DFT results

LaOH (space group R-3m) by HSE06 => volume per atom 15.6 Å3/atom
Ag5BiTe6 (space group C2/m), neutral Bi-on-Te antisite (site 2 of 2), 36-atom cell by r2SCAN (remark: doubtful: the cells may differ in a second way, such as a distortion that only some of them made, so their differences needn't come from the stated change) => D(E) averaged from about 0.4 eV below to about 0.4 eV above E_F 0.465 states/eV per atom
orthorhombic Rb₂AgVSe₄ (space group Fddd), (100) facet, 4.4-Å-thick slab by PBEsol => surface energy σ 0.74 J/m2
cubic Cs₂UBr₆ (space group Fm3̄m), (111) facet, 19.1-Å-thick slab by HSE06 => valence band maximum below the vacuum level 6.25 eV
tetragonal CaRu₄Sn₆ (space group I4̄2m), (001) facet, 9.8-Å-thick slab by r2SCAN+SOC => surface energy σ 1.47 J/m2
MnAu₃, (100) film, ~8 Å thick, outermost Au replaced by Pd by WC => calculated E_gap 0.00 eV
Al2SSe2 (space group Imm2), neutral Se vacancy, 45-atom cell by HSE06 => calculated widest DOS gap near the Fermi level E_F 2.188 eV, calculated HOMO-LUMO gap 2.188 eV
orthorhombic CsGaBr₄ (space group Pnma), (100) facet, 18.2-Å-thick slab by PBEsol => valence band maximum below the vacuum level 6.59 eV